DFT results

* Cu self-adatom at a close-packed step on Cu(100), Ta impurities filling alternate edge positions: transition-state theory on RPBE with PBEsol's prefactor (remark: the same calculation in r2SCAN+rVV10 missed its lab check on barriers; the added element's arrangement is assumed; the prefactor is assumed, and may be tenfold off; only a scale, as the barrier is under 3 kT) exchange rate per path for step descent at 400 °C 3.1e+11 s⁻¹